DFT results

When the reaction Y(MeCp)3 → Y(MeCp)2* + MeCp* (Y(MeCp)3 = tris(methylcyclopentadienyl)yttrium) on bare TiN(100) slab (1.16 nm² periodic slab model) is calculated with rev-vdW-DF2//r2SCAN+rVV10 (remark: not checked against measurements; the path was followed in a higher electronic state), the reaction energy before product desorption, relative to the separated reactants is -1.04 eV. We ran r2SCAN+rVV10 on the reaction Ru(PhEt)(Et-chd) → Ru(PhEt)* + Et-chd (with further changes of bonds; Ru(PhEt)(Et-chd) = (1-ethyl-1,4-cyclohexadiene)(ethylbenzene)ruthenium) on low-cristobalite SiO2(101) carrying 4.9 single (non-geminal) silanols per nm² (1.63 nm² periodic slab model) (remark: not checked against measurements; other bonds change too) and found that its reaction energy before product desorption, relative to the separated reactants is 0.36 eV, its reaction energy to the fully separated products, referenced to the separated reactants is 0.69 eV and its desorption energy of the gaseous by-product is 0.32 eV. We ran rev-vdW-DF2//r2SCAN+rVV10 on the reaction [C6H6N]H* + Ru(EtCp)2 → [C6H6N]Ru(EtCp)* + EtCpH (Ru(EtCp)2 = bis(ethylcyclopentadienyl)ruthenium) at a full inhibitor layer of aniline (bound by aniline → aniline*; 3.3 per nm²) on amorphous HfO2 with 6.7 × 10¹⁴ F atoms/cm² (1.19 nm² periodic slab model) (remark: not checked against measurements; a spectator ligand has slipped on or left its metal; one patch of a glass that a learned potential made; the slab has a lower form) and found that its reaction energy before product desorption, relative to the separated reactants is 2.78 eV. We ran rev-vdW-DF2//r2SCAN+rVV10 on the reaction MoO2(acac)2 → C10H13MoO6* + H* (by C-H scission; MoO2(acac)2 = bis(acetylacetonato)dioxomolybdenum) at a full inhibitor layer of butanethiol (bound by BuSH → C4H9S* + ½ H2; 6.1 per nm²), less one molecule per cell, on clean W(110) surface (1.48 nm² periodic slab model) (remark: not checked against measurements; the reference layer relaxed to a lower form) and found that its reaction energy before product desorption, relative to the separated reactants is 0.32 eV. We ran optB88-vdW//r2SCAN+rVV10 on the reaction Ru(tmm)(CO)3 → Ru(CO)3* + tmm* (Ru(tmm)(CO)3 = tricarbonyl(trimethylenemethane)ruthenium) at a full inhibitor layer of butanoic acid (bound by nPrCOOH → C4H7O2* + ½ H2; 6.1 per nm²), less one molecule per cell, on bare Cu(111) (1.48 nm² cell) (remark: not checked against measurements; the inhibitors move aside, over an unknown barrier) and found that its reaction energy before product desorption, relative to the separated reactants is 1.15 eV. We ran r2SCAN+rVV10 on the reaction MoO2Cl2 → MoO2Cl* + Cl* at a full inhibitor layer of (dimethylamino)trimethylsilane (bound by SiMe3(NMe2) → SiC3H9* + C2H6N*; 1.1 per nm²), less one molecule per cell, on Ru(0001), with a quarter layer of O in hcp hollows (2×2) (1.76 nm² cell) (remark: not checked against measurements) and found that its reaction energy before product desorption, relative to the separated reactants is -3.46 eV.